First-principles data

At the phonons at Γ and the response to a field (r2SCAN) level, Zn2AuInSn2Te8 [P-4, No. 81] (temperature: 600, bands: hse06, carriers: electrons, doping: 19) shows a static permittivity, as AMSET was given it of 13.6 and a polar phonon's effective energy of 17 meV.

At the phonons at Γ and the response to a field (r2SCAN) level, BaGe2As2 [P4_2mc, No. 105] (temperature: 900, bands: hse06, carriers: holes, doping: 19) shows a static permittivity, as AMSET was given it of 19.8 and a polar phonon's effective energy of 16 meV.